Computed values

Compound; Symmetry; Case; Theory; Result
Sb2S2BrI; Pmn21; sheet, 1 layer; PBE+D3(BJ); computed E_gap 1.8 eV
Li4Ag4SO3; Imm2; -; PBE; "longitudinal wave velocity of the polycrystalline aggregate 3.781 km s⁻¹; vt (polycrystal) 1.533 km s⁻¹; Debye temperature derived from elastic moduli 206.1 K"